MACE-MPA-0 (machine-learned potential) run on Sb3AlAs2P2 (space group Pm, no. 6), superlattice with a 2 + 2 repeat finished: formation energy per atom = 0.00 eV/atom
LDA run on Co2Ni2SiGe3 (space group P1, no. 1), superlattice with a 2 + 2 repeat (remark: doubtful: it includes the strain energy of another functional's geometry) finished: formation energy per atom = -0.41 eV/atom